{"formula": "Cl9Cu2K3Mn", "sg": "P-3m1, no. 164", "xc": "HSE06", "sizes of the largest moments within atomic spheres (Mn) [μB]": 4.46, "sizes of the largest moments within atomic spheres (Cu) [μB]": 0.64}
{"formula": "CrPt6Sc", "sg": "P4/mmm, no. 123", "xc": "r²SCAN + spin-orbit coupling", "magnetic anisotropy constant [MJ/m³]": 2.59, "magnetic anisotropy energy [meV per magnetic atom]": 2.0}
{"formula": "Sr3CaAu4", "sg": "Im-3m", "xc": "r2SCAN", "field gradient Vzz (Au) [×10²¹ V/m²]": -6.86}
{"formula": "Co5Pt6W", "sg": "Cmmm, no. 65", "xc": "r²SCAN + spin-orbit coupling", "magnetic anisotropy constant [MJ/m³]": 0.16, "magnetic anisotropy energy [meV per magnetic atom]": 0.033}
{"formula": "BaSr3Ca3", "sg": "R-3", "xc": "r2SCAN", "resistivity times mean free path along worst axis [×10⁻¹⁶ Ω m²]": 225}
{"formula": "LaCd(111)/Si2N2O(100) junction", "xc": "r²SCAN+rVV10", "remark": "this method failed a lab check: work of separation", "work of separation [J/m²]": 2.83}
{"formula": "Bi4In2S9", "sg": "P-3c1", "case": "interstitial S, in the growth that favours it most", "xc": "r²SCAN+rVV10 with HSE06 band edges", "remark": "further charges may be stable", "formation energy with Fermi level at valence band top (charge -2) [eV]": 1.92}
{"formula": "RbS2U", "sg": "R-3m, no. 166", "xc": "r²SCAN+rVV10", "quadrupole coupling size (S) [MHz]": 0.256, "highest NQR line (S) [MHz]": 0.128}
{"formula": "CoRbRhSe3", "sg": "P2_1/m, no. 11", "xc": "r²SCAN shifted to the HSE06 gap", "direct absorption at 589 nm [per μm]": 17}
{"formula": "Er2O4Sr", "sg": "Pnma, no. 62", "xc": "r2SCAN", "hole Frohlich coupling": 4.74, "hole polaron binding [meV]": 325}
{"formula": "Sn5Te6", "sg": "R-3m, no. 166", "xc": "r²SCAN+rVV10", "colour CIELAB (b*)": 5}
{"formula": "AuBi2Ni", "sg": "P-3m1, no. 164", "xc": "r2SCAN", "quadrupole coupling size (Au) [MHz]": 245, "highest NQR line (Au) [MHz]": 122}
{"formula": "Cl4I2K2Np", "sg": "C2/m, no. 12", "xc": "r²SCAN+rVV10", "distance to the next valence band of its spin [eV]": 0.00}
{"formula": "Ba2O6RhZr", "sg": "Fm-3m, no. 225", "xc": "HSE06", "sizes of the largest moments within atomic spheres (Rh) [μB]": 0.64}
{"formula": "Cu5VZn4", "sg": "P4/mmm, no. 123", "xc": "r²SCAN + spin-orbit coupling", "magnetic anisotropy constant [MJ/m³]": -0.0098, "magnetic anisotropy energy [meV per magnetic atom]": -0.0077}
{"formula": "Mg3BeAl8O16", "sg": "P63mc", "xc": "r2SCAN", "strongest Raman line efficiency [×10⁻⁹ per cm per sr]": 3.3, "total Raman efficiency [×10⁻⁹ per cm per sr]": 20}